Calculated properties

- Au₃InBiSb (Cmmm), superlattice with 1/1 periodicity: r2SCAN meta-GGA volume per atom 24 Å³/atom
- Nd₂InAl (P4/mmm): HSE06 hybrid DFT (remark: doubtful: the cell isn't fully relaxed) volume per atom 30 Å³/atom
- CaPtSi (P4/nmm): LAK volume per atom 21 Å³/atom
- Cu₂GeSSe₂ (Cmc2₁): rSCAN volume per atom 20 Å³/atom
- GeSeS (P4̄m2), superlattice with 2/2 periodicity: rev-vdW-DF2 volume per atom 24 Å³/atom
- Al₂SbAs (Cmmm), superlattice with 1/1 periodicity: PET-OMAD-S (machine-learned potential) volume per atom 27 Å³/atom
- ZrSnS₂Te₂ (Cm): r²SCAN+D3(BJ) volume per atom 28 Å³/atom
- HfZrO₄ (P2₁), superlattice with 2/2 periodicity: HSE06 hybrid DFT volume per atom 11 Å³/atom
- Pd₂AlGa (P4/mmm), superlattice with 1/1 periodicity: PET-OMat-S (machine-learned potential) volume per atom 15 Å³/atom
- Y2NiRh (Pmmn), 2 + 2 superlattice: DFT (PBEsol) volume per atom 21 Å³/atom
- ZrCr₂Se (Cmcm): HSE06 hybrid DFT (remark: not the ground state; doubtful) volume per atom 16 Å³/atom
- Ga₂AsP (Pca2₁), superlattice with 2/2 periodicity: MACE-MPA-0 (machine-learned potential) volume per atom 22 Å³/atom